| Formula | Symmetry | Method | Energy per atom referenced to the P63/mmc structure [meV atom⁻¹] |
|---|---|---|---|
| rhombohedral BaSn | R-3m | PET-OMat-S (machine-learned potential) | 197.7 |